Computed values

tetragonal ordered In<sub>0.25</sub>Al<sub>0.75</sub>As [#139] was studied in MACE-MPA-0 (machine-learned potential), where its energy of formation equals -0.13 eV per atom. Within PBEsol, a neutral N-site vacancy (next to 6 Hf) in cubic ordered Hf<sub>0.75</sub>Zr<sub>0.25</sub>N [#221] (simulation box of 32 atoms) is found to have a density of states within about 0.4 eV of the Fermi level of 0.329 states/eV per atom. Within SevenNet-0 (machine-learned potential), monoclinic LiAgCO<sub>3</sub> [#4] is found to have a volume of 12.3 Å³ per atom. tetragonal Hf<sub>2</sub>TiN<sub>3</sub> [#139] was studied in PET-OMAD-S (machine-learned potential), where its volume equals 10.8 Å³ per atom.